PbNi$_{5}$Ge (P4/mmm), constrained to the Pt$_{5}$PbGe lattice | PBEsol | DOS within ~0.2 eV of E$_{F}$ 0.477 states/eV per atom | Voigt–Reuss–Hill shear modulus 21.71 GPa | Hill-averaged Young's modulus 53.14 GPa | elastic stiffness coefficient c$_{11}$ 68.32 GPa | elastic stiffness coefficient c$_{12}$ 26.46 GPa | elastic stiffness coefficient c$_{13}$ 12.97 GPa
GaMn$_{6}$Ge (P4/mmm), +2% isotropic strain within the (100) plane | r2SCAN | DOS within ~0.2 eV of E$_{F}$ 0.744 states/eV per atom | degree of spin polarisation around E$_{F}$ -5.85 % | largest on-site spin moment 3.901 μB | ΔE vs. the undeformed cell 4.265 meV per atom | mean in-plane normal stress in the tension-positive convention 2.257 GPa
WRu$_{3}$Ge$_{4}$ (R3) | BEEF-vdW | DOS within ~0.2 eV of E$_{F}$ 0.698 states/eV per atom
Pd$_{4}$Pt$_{3}$La$_{2}$ (Fmmm) | HSE06 | DOS within ~0.2 eV of E$_{F}$ 0.311 states/eV per atom
AlPd$_{2}$Ta (P6$_{3}$/mmc) | r2SCAN | DOS within ~0.2 eV of E$_{F}$ 0.591 states/eV per atom
PdPt$_{2}$Se$_{6}$ (P$\bar{3}$1m), shear strain of +1.5% between the [11$\bar{2}$0] and [1$\bar{1}$00] directions | rev-vdW-DF2 | DOS within ~0.2 eV of E$_{F}$ 0.272 states/eV per atom | ΔE vs. the undeformed cell 0.749 meV per atom | τ$_{shear}$ 0.771 GPa
V5RuGe2 (P-4m2) | r2SCAN | DOS within ~0.2 eV of E$_{F}$ 0.516 states/eV per atom
GaInLa (P6$_{3}$/mmc), constrained to the LaHgGa lattice | LDA | DOS within ~0.2 eV of E$_{F}$ 0.567 states/eV per atom
VPbNO$_{2}$ (P4/mmm) | r2SCAN | DOS within ~0.2 eV of E$_{F}$ 0.271 states/eV per atom
BaAg2AlSe4 (I222) | HSEsol | DOS within ~0.2 eV of E$_{F}$ 0.269 states/eV per atom
CuUSb (P6$_{3}$/mmc) | PBEsol+SOC (remark: doubtful: this method may have relaxed the cell to another structure than the given one) | DOS within ~0.2 eV of E$_{F}$ 1.519 states/eV per atom
FeB (P-6m2) | r2SCAN+rVV10 | DOS within ~0.2 eV of E$_{F}$ 0.401 states/eV per atom | average band velocity magnitude at E$_{F}$ 3.957 10⁵ m/s
CoRuMo (P6$_{3}$/mmc), uniaxial strain ∥ [1$\bar{1}$00]: +0.75% | r2SCAN | DOS within ~0.2 eV of E$_{F}$ 0.596 states/eV per atom | ΔE vs. the undeformed cell 0.852 meV per atom | uniaxial stress (tension positive) 3.034 GPa
Nb$_{4}$Ti (I4/m), constrained to the TiMo$_{4}$ lattice | AM05 | DOS within ~0.2 eV of E$_{F}$ 1.435 states/eV per atom
In$_{3}$Mg$_{2}$ (R$\bar{3}$m), -3% isotropic strain within the (11$\bar{2}$0) plane | r2SCAN | DOS within ~0.2 eV of E$_{F}$ 0.322 states/eV per atom | ΔE vs. the undeformed cell 9.443 meV per atom | mean in-plane normal stress in the tension-positive convention -1.841 GPa
Cu$_{3}$V (Pmmn) | MS2 | DOS within ~0.2 eV of E$_{F}$ 0.501 states/eV per atom